Computed values

alpha-Al2O3, Cu_Al, charge +1, spin 1/2, about C1 symmetry, nucleus: Al with 6 O at 1.84 to 1.96 Å, 2.81 Å from the atom with the most spin | PBEsol on HSE06 geometries (remark: the isotropic part lacks core polarization) | isotropic ²⁷Al hyperfine coupling a -6.84 MHz | axial ²⁷Al hyperfine coupling b (A∥ = a + 2b) 0.45 MHz
AlN, V_Al-O_N, charge +1, spin 3/2, about Cs symmetry, nucleus: Al with 4 N at 1.87 to 1.88 Å, 1.88 Å from the atom with the most spin, mean of 2 alike, the higher in isotropic coupling's size of 2 such | HSE06 (remark: a state with opposed spins is lower; the ground state is unsure; the isotropic part lacks core polarization) | isotropic ²⁷Al hyperfine coupling a -9.66 MHz | axial ²⁷Al hyperfine coupling b (A∥ = a + 2b) 0.41 MHz